First-principles data

r2SCAN gives the (001) surface of LiNb3O8 (space group P21/c) (ending in O over O) a calculated gap at face of 3.42 eV.
r2SCAN+rVV10 predicts that a (011) slab of monoclinic zinc azide (Zn(N3)2) (space group P21/c) (top layer N (out of 3 N), then N, N, 2 N (out of 3 N) and N) has a calculated gap at face of 3.71 eV.
r2SCAN gives a (101) slab of tetragonal lithium calcium germanate (Li2CaGeO4) (space group I-42m) (top layer half a plane of Ca, then O) a calculated gap at face of 4.24 eV.
r2SCAN+U predicts that a (010) slab of orthorhombic Co2F2O3Te (space group Pnma) (top layer half a plane of TeO, then O) has a calculated gap at face of 3.24 eV.
r2SCAN predicts that a (110) slab of monoclinic Ni5O6 (space group C2/m) (top layer O, then Ni) has a calculated gap at face of 0.00 eV.
r2SCAN gives a (110) slab of tetragonal CaO2SSn (space group P4mm) (top layer half a plane of O, then CaSnS) a calculated gap at face of 0.71 eV.
r2SCAN+rVV10 predicts that a (001) slab of tetragonal AlGaSb2 (space group I-42d) (top layer half a plane of Sb, then GaAl) has a calculated gap at face of 0.83 eV.
r2SCAN predicts that a (011) slab of beta-calcium metaphosphate (top layer O, then O (out of CaO), Ca, Ca (out of CaO), PO3, 2 O, P and 3 O) has a calculated gap at face of 4.69 eV.
r2SCAN predicts that a (010) slab of orthorhombic BiCa2Na3O6 (space group Fddd) (top layer O, then Na3Ca2BiO4) has a calculated gap at face of 1.31 eV.
r2SCAN+rVV10 gives a (001) slab of orthorhombic Au2BaGeSe4 (space group I222) (top layer AuSe2, then BaGe) a calculated gap at face of 0.61 eV.
r2SCAN gives a (010) slab of orthorhombic PZT 20/80 (Pb5ZrTi4O15) (space group Cmm2) (top layer half a plane of O, then PbTiO, 2 O, PbTiO, 2 O and PbZrO) a calculated gap at face of 2.30 eV.
r2SCAN gives a (110) slab of tetragonal lead tellurite (top layer half a plane of Pb2Te2, then 2 O) a calculated gap at face of 2.85 eV.
r2SCAN+rVV10 predicts that the (011) surface of YPSe3S (space group P-1) (ending in Se (out of YSe) over Se, P, Y (out of YSe) and S) has a calculated gap at face of 1.61 eV.
r2SCAN gives a (120) slab of Wadsley–Roth Nb9O25V (top layer O, then O, O and O) a calculated gap at face of 0.00 eV.
r2SCAN gives a (10-1) slab of monoclinic MgO10P2Ti2 (space group P21/c) (top layer O, then O, O, half a plane of P, O, O and Ti) a calculated gap at face of 2.25 eV.
r2SCAN gives a (010) slab of orthorhombic BeO4Zn3 (space group Pmn21) (top layer Zn2O2, then BeO) a calculated gap at face of 2.06 eV.